{"compound": "the reaction CHCHCO* → CCHCO* + H* on Ru(0001)", "method": "optB88-vdW//rev-vdW-DF2", "remark": "not checked against measurements", "ΔE of reaction with adsorbates at infinite separation [eV]": -0.15}
{"compound": "Si(111), with one H on each top Si atom", "system": "etch step (*Si)Ge(OH)3 → *Si(OH) + Ge(OH)2(g) (Ge(OH)2 leaving), 1.15 nm² cell", "method": "ωB97M-V//r²SCAN+rVV10", "remark": "r2SCAN+rVV10 missed its lab check on desorption", "overall reaction energy to the desorbed products [eV]": 0.36, "product desorption energy [eV]": 0.44}
{"compound": "amorphous SiO2 with 4.1 OH per nm²", "system": "reaction O-[C4H12NSi]* + Hf(MeCp)2Me2 → O-Hf(MeCp)2Me* + [C4H12NSi]Me (Hf(MeCp)2Me2 = dimethylbis(methylcyclopentadienyl)hafnium) at a full inhibitor layer of bis(dimethylamino)dimethylsilane (bound by SiMe2(NMe2)2 + H* → SiC4H12N* + C2H7N; 2.1 per nm²), 1.45 nm² cell", "method": "r²SCAN+rVV10", "remark": "not checked against measurements; one patch of a glass that a learned potential made; the slab has a lower form", "reaction energy from the separated reactants to the adsorbed products [eV]": 0.22, "reaction energy between isolated reactants and isolated products [eV]": -0.19}
{"compound": "SiH₃Br(ads) → SiH₃(ads) + Br(ads) on Si-terminated TaSi₂(10-12)", "method": "RPBE//rev-vdW-DF2", "remark": "not checked against measurements", "ΔE of reaction with adsorbates at infinite separation [eV]": -0.87}
{"compound": "amorphous Si3N4 with 4.3 NH2 and 4.3 NH per nm²", "system": "reaction N-H* + SiH3(NSi2H6) → N-SiH3* + disilazane, 1.16 nm² cell", "method": "r²SCAN+rVV10", "remark": "not checked against measurements; its edge-sharing tetrahedra may be unusually reactive; one patch of a glass that a learned potential made; the slab has a lower form", "reaction energy from the separated reactants to the adsorbed products [eV]": -0.71, "reaction energy between isolated reactants and isolated products [eV]": -0.24, "desorption energy of the gaseous by-product [eV]": 0.47}
{"compound": "clean TiN(100) surface", "system": "reaction RuCp2 → C10H9Ru* + H* (by C-H scission, with the H going to the surface's N; RuCp2 = bis(cyclopentadienyl)ruthenium), supercell area of 1.16 nm²", "method": "r²SCAN+rVV10", "remark": "not checked against measurements", "reaction energy from the separated reactants to the adsorbed products [eV]": -0.08}
{"compound": "elementary step H₂* → 2H* on Mo(110) with a F precoverage of 10.7 × 10¹⁴ atoms/cm²", "system": "A = 1.12 nm²", "method": "r²SCAN+rVV10//rev-vdW-DF2", "remark": "not checked against measurements; an adsorbed state may be short-lived; the layer has a lower arrangement that the search missed", "ΔE of reaction with adsorbates at infinite separation [eV]": -0.89}
{"compound": "reaction Ni(iPr-dad)* → Ni* + iPr-dad* on Ni-terminated δ-Ni2Si(100) (axes b < a < c)", "system": "iPr-dad: 1,4-diisopropyl-1,4-diazabutadiene", "method": "r²SCAN+rVV10//rev-vdW-DF2", "remark": "this method puts whole depositions too far uphill", "ΔE of reaction with adsorbates at infinite separation [eV]": 0.15}
{"compound": "H₂O* + Cl* → HCl* + OH* on Al₃Sc(111) (Al/Sc termination)", "method": "RPBE//rev-vdW-DF2", "remark": "not checked against measurements", "ΔE of reaction with adsorbates at infinite separation [eV]": 0.70}
{"compound": "reaction Al(hfac)(CH3)2* → Al(hfac)(CH3)* + CH3* on Rh(111)", "system": "hfac: hexafluoroacetylacetonate", "method": "optB88-vdW//rev-vdW-DF2", "remark": "this method puts whole depositions too far uphill; a bond is so stretched that an adsorbate may be little more than its pieces", "ΔE of reaction with adsorbates at infinite separation [eV]": -0.35}
{"compound": "clean (001)-oriented slab of monoclinic HfO₂", "system": "etch step SF4(g) → F (on 1 Hf) + F (on 2 Hf) + SF2 (on 1 O) (SF4 breaking its S-F bond), cell area 1.06 nm²", "method": "rev-vdW-DF2//r²SCAN+rVV10", "remark": "not checked against measurements; the surface is metastable, as it has a lower form", "ΔE_rxn (separated reactants → product) [eV]": -4.42}
{"compound": "transfer of one H atom from adsorbed cyclo[CH₂CH₂CH₂CH₂CH₂CH₂] to the surface, giving cyclo[CH₂CH₂CH₂CH₂CH₂CH]*, on the aluminum-terminated (110) facet of Al₃Ti", "method": "r²SCAN+rVV10//rev-vdW-DF2", "remark": "not checked against measurements", "ΔE of reaction with adsorbates at infinite separation [eV]": 0.61}
{"compound": "Ta(NH₂)* → Ta(NH)* + H* on the N-terminated ε-TaN(10-11) surface", "method": "optB88-vdW//rev-vdW-DF2", "remark": "this method puts whole depositions too far uphill", "ΔE of reaction with adsorbates at infinite separation [eV]": -1.05}
{"compound": "O–P bond scission of PO* to O* + P* over Ir(111)", "method": "RPBE//rev-vdW-DF2", "remark": "not checked against measurements", "ΔE of reaction with adsorbates at infinite separation [eV]": 0.59}
{"compound": "the reaction SiHI3* → SiHI2* + I* on Si-terminated C49-TiSi2(021) (axes a < c < b)", "method": "r²SCAN+rVV10//rev-vdW-DF2", "remark": "not checked against measurements; the surface itself rearranges", "ΔE of reaction with adsorbates at infinite separation [eV]": -1.88}
{"compound": "SiBr₂(ads) → SiBr(ads) + Br(ads) on Si-terminated Mo₃Si(110)", "method": "rev-vdW-DF2", "remark": "not checked against measurements", "ΔE of reaction with adsorbates at infinite separation [eV]": -0.09}